compound & space group & system & functional & remark & result \\
\hline
WPd₃(100) surface & Pmmn & 4.5 Å thick film & rev-vdW-DF2 & - & density of states within about 0.2 eV of the Fermi level 0.753 states/eV per atom \\
HfTi2V2N5 & I4/mmm & - & HSE06 hybrid DFT & - & density of states within about 0.2 eV of the Fermi level 0.423 states/eV per atom \\
Zr₈Au(001) surface & I4/mmm & 4.2 Å thick film & DFT (PBEsol) & doubtful & density of states within about 0.2 eV of the Fermi level 0.974 states/eV per atom \\
Sr₂Pd₂Bi₃ & - & (100)-cut slab, ≈11-Å-thick layer with the outermost Bi substituted by P, indices in the ordered crystal's lattice basis & HSE06 hybrid DFT & doubtful & density of states within about 0.2 eV of the Fermi level 0.192 states/eV per atom \\
Ti₂TaW₂Mo₄(001) surface & C2/m & 6.7 Å thick film & r²SCAN+SOC & - & density of states within about 0.2 eV of the Fermi level 1.043 states/eV per atom \\
Hf₆GaBi₂(101̄0) surface & P6̄2m & 13.1 Å thick film & DFT-LDA & - & density of states within about 0.2 eV of the Fermi level 0.927 states/eV per atom \\
Pt2Cu & - & (001) film, about 11 Å thick & r2SCAN meta-GGA & - & density of states within about 0.2 eV of the Fermi level 1.332 states/eV per atom \\
Au₃CuIn & Pmmn & - & r²SCAN+SOC & - & density of states within about 0.2 eV of the Fermi level 0.347 states/eV per atom \\
Y₃N₂(112̄0) surface & R3̄m & 6.9 Å thick film & r2SCAN meta-GGA & - & density of states within about 0.2 eV of the Fermi level 0.687 states/eV per atom \\
Cu3ZnAl2 & Imma & (001) surface, 6.3 Å film & vdW-DF2 & doubtful & density of states within about 0.2 eV of the Fermi level 0.256 states/eV per atom \\
AuSn₂(001) surface & C2/c & 6.4 Å thick film & r2SCAN meta-GGA & doubtful & density of states within about 0.2 eV of the Fermi level 0.545 states/eV per atom \\
InGeTe₃ & P2₁/m & - & r2SCAN meta-GGA & - & density of states within about 0.2 eV of the Fermi level 0.348 states/eV per atom \\
BaSr2Zn & - & (110) film, about 8 Å thick (on the ordered crystal's own axes), with K for the outermost Ba & DFT (PBEsol) & - & density of states within about 0.2 eV of the Fermi level 1.168 states/eV per atom \\
V3Mo2Rh & P4/mmm & (101) surface, 5.7 Å film & BEEF-vdW & - & density of states within about 0.2 eV of the Fermi level 1.280 states/eV per atom \\
SrRh2As2 & I4/mmm & (101) surface, 11.4 Å film & HISS & - & density of states within about 0.2 eV of the Fermi level 0.245 states/eV per atom \\
Sr₂CoOsO₆(100) surface & I4/m & 8.2 Å thick film & r²SCAN+rVV10 & - & density of states within about 0.2 eV of the Fermi level 0.241 states/eV per atom; spin polarisation near the Fermi level 60.81 %; largest spin moment on one atom 2.752 μB \\
Mn₄RhCo₃(100) surface & I4/mmm & 4.0 Å thick film & AM05 & - & density of states within about 0.2 eV of the Fermi level 1.271 states/eV per atom; spin polarisation near the Fermi level -53.41 %; largest spin moment on one atom 4.056 μB \\
Co₃Ag₂Cu₂ & R3m & - & r2SCAN meta-GGA & - & density of states within about 0.2 eV of the Fermi level 0.508 states/eV per atom; spin polarisation near the Fermi level -48.83 %; largest spin moment on one atom 2.030 μB \\
Y₄TaN₅(110) surface & I4 & 5.3 Å thick film & DFT (PBEsol) & - & density of states within about 0.2 eV of the Fermi level 0.570 states/eV per atom \\
SrHfPt(100) surface & P4/nmm & 11.7 Å thick film & r2SCAN meta-GGA & - & density of states within about 0.2 eV of the Fermi level 1.142 states/eV per atom \\
NbW₂Mo₃(010) surface & Cmmm & 9.5 Å thick film & HSE06 hybrid DFT & - & density of states within about 0.2 eV of the Fermi level 1.062 states/eV per atom \\
Yb₂Si₂O₇ & - & (110)-cut slab, thickness: approx. 11 Å & DFT (PBEsol) & 4f levels left out & density of states within about 0.2 eV of the Fermi level 3.378 states/eV per atom \\
CoAuIn(112̄0) surface & P3m1 & 4.4 Å thick film & vdW-DF-cx & - & density of states within about 0.2 eV of the Fermi level 0.978 states/eV per atom; spin polarisation near the Fermi level -66.45 %; largest spin moment on one atom 1.630 μB \\
V2MoCr & Fm-3m & (110) surface, 12.6 Å film & DFT-LDA & - & density of states within about 0.2 eV of the Fermi level 1.030 states/eV per atom \\
Pt5Cu & C2/m & - & r²SCAN+SOC & - & density of states within about 0.2 eV of the Fermi level 1.056 states/eV per atom \\
Zr4NiGa & I422 & (100) surface, 10.0 Å film & optB88-vdW & - & density of states within about 0.2 eV of the Fermi level 1.298 states/eV per atom \\
Hf4ZrCo5 & P4/mmm & (110) surface, 6.6 Å film & HSE06 hybrid DFT & doubtful & density of states within about 0.2 eV of the Fermi level 0.513 states/eV per atom \\
SrPdSi₃(100) surface & I4mm & 10.7 Å thick film & r²SCAN+SOC & doubtful & density of states within about 0.2 eV of the Fermi level 0.353 states/eV per atom \\
VCoNi₂Si₅(010) surface & Imm2 & 7.6 Å thick film & r2SCAN meta-GGA & - & density of states within about 0.2 eV of the Fermi level 0.389 states/eV per atom \\
ZrTaSnSe₆ & Cm & - & rVV10 & - & density of states within about 0.2 eV of the Fermi level 0.304 states/eV per atom \\
Ca2LaCu & P4mm & - & HSE06 hybrid DFT & - & density of states within about 0.2 eV of the Fermi level 0.994 states/eV per atom; mean Fermi velocity 2.917 10⁵ m/s \\
Au7Ag2 & P-31m & (0001) surface, 14.2 Å film & r2SCAN meta-GGA & - & density of states within about 0.2 eV of the Fermi level 0.272 states/eV per atom \\